First-principles data

Hg2Pb4S5Se (space group P3m1, no. 156) by PBEsol (remark: doubtful: the gap is so narrow that the bands may be inverted) → effective mass of electrons 0.10 m₀
C14H10Br2 (space group P21/c), at 1 GPa by HSE06+D3 (remark: doubtful: the result may have an error that comes from the set-up or the analysis) → effective mass of electrons 2.39 m₀
C8O4Se2 (space group Pnnm) by r²SCAN+D4 → effective mass of electrons 2.20 m₀
monoclinic NbAlO4, +0.75% uniaxial strain along [010] by r²SCAN+D3(BJ) (remark: doubtful) → effective mass of electrons 1.33 m₀